Simulation summary

Calculations on RuO4/CoSi2(111), clean surface, Si-Co-Si trilayer termination (not dissociated, surface concentration 0.91E14 cm-2) with r2SCAN+rVV10 (remark: not checked against measurements; partly dissociated, with a bond stretched by over 18%; at best metastable, as a reacted form is lower in r2SCAN+rVV10; a bond of the surface opens) yield a ΔE_ads (negative means binding) of -7.10 eV.
With RPBE//rev-vdW-DF2, we obtain for Cl-precovered Ru(0001) (5.9 Cl per nm²) with adsorbed SiH(CH3)3 (slab area 1.02 × 10⁻¹⁴ cm² per cell) (remark: the same calculation in rev-vdW-DF2 missed its lab check on clean surfaces) a binding energy to the surface (negative if bound) of 0.40 eV.
Calculations on F-precovered Ir(211) (12.8 F per nm²) with adsorbed NH3 (slab area 1.09 × 10⁻¹⁴ cm² per cell) with rev-vdW-DF2 (remark: this method missed its lab check on clean surfaces; the layer rearranges into a higher form than its reference, and a lower one may exist) yield a binding energy to the surface (negative if bound) of -2.25 eV and a shift in adsorption energy vs. the clean surface (positive if weaker) of -0.79 eV.
Calculations on SiHCl3 adsorbed on the Si-terminated TaSi2(10-12) surface pre-covered by 6.5 I nm⁻² (slab area 1.53 × 10⁻¹⁴ cm² per cell) with rev-vdW-DF2 (remark: this method missed its lab check on clean surfaces; the surface itself rearranges; an adsorbed state may be short-lived; the search may have missed a lower arrangement of the layer) yield a binding energy to the surface (negative if bound) of -0.38 eV and a shift in adsorption energy vs. the clean surface (positive if weaker) of 0.02 eV.
Calculations on CH3C(CH2)OH on the Al/Ru-terminated (110) surface of RuAl with r2SCAN+rVV10//rev-vdW-DF2 (remark: the same calculation in rev-vdW-DF2 missed its lab check; the slab's lower magnetic state isn't used) yield a binding energy to the surface (negative if bound) of -1.58 eV and a reaction energy to form it from the gases CH4, H2O and H2 of 2.14 eV.
With RPBE//rev-vdW-DF2, we obtain for adsorbed H2 on the mixed Ru/Si-terminated (110) surface of CsCl-type RuSi with a precoverage of 6.2 P atoms per nm² (slab area 0.97 × 10⁻¹⁴ cm² per cell) (remark: the same calculation in rev-vdW-DF2 missed its lab check on clean surfaces) a binding energy to the surface (negative if bound) of 0.04 eV.
Calculations on MgCp2 adsorbed on GaN(0001), with NH2 on three in four of the top Ga atoms and NH3 on the rest (not dissociated, surface concentration 0.95E14 cm-2) with ωB97M-V//r2SCAN+rVV10 (remark: not checked against measurements; the slab has an unscreened polarization field) yield a ΔE_ads (negative means binding) of -0.57 eV.
With RPBE-D3//r2SCAN+rVV10, we obtain for NF3 on Si(111) whose top Si atoms each carry one Cl (not dissociated, surface concentration 0.87E14 cm-2) (remark: not checked against measurements) a ΔE_ads (negative means binding) of -0.07 eV.